First-principles data

Amm2 BaTiO3 (100)/I41/a SrWO4 (001) junction
functional: r2SCAN+rVV10
smallest cross-interface atomic separation: 2.25 angstrom

Fm-3m Rh2P (100)/P4mm BaTiO3 (100) junction
functional: r2SCAN+rVV10
remark: this method failed a lab check: work of separation
work of separation: 3.11 J/m^2

GaS/MoTeS heterobilayer
functional: r2SCAN+rVV10
interlayer binding energy per unit area: 15.1 meV/Å^2
d_int: 3.42 angstrom
interface dipole energy: -0.0965 eV

F-43m SiGe (110)/Fd-3m Bi2Sn2O7 (110) heterojunction
functional: r2SCAN+rVV10 with HSE06 band edges
hole barrier from SiGe into Bi2Sn2O7: 2.68 eV
electron barrier from Bi2Sn2O7 into SiGe: 0.176 eV

Pm-3m VIr3 (100)/P4/nmm BiOCl (001) junction
functional: r2SCAN+rVV10
remark: this method failed a lab check: work of separation
work of separation: 1.11 J/m^2

silicon monoselenide (SiSe) (Pnma)
functional: r2SCAN+rVV10
calculated band gap: 0.14 eV

Fd-3m Ge(100) on Fm-3m LaP(100)
functional: r2SCAN+rVV10 with HSE06 band edges
hole barrier from Ge into LaP: 0.536 eV
electron barrier from LaP into Ge: 1.13 eV

P42/nmc ZrO2 (001)/Pa-3 RuSe2 (100) heterojunction
functional: r2SCAN+rVV10 with HSE06 band edges
hole barrier from ZrO2 into RuSe2: -2.33 eV
electron barrier from RuSe2 into ZrO2: 2.14 eV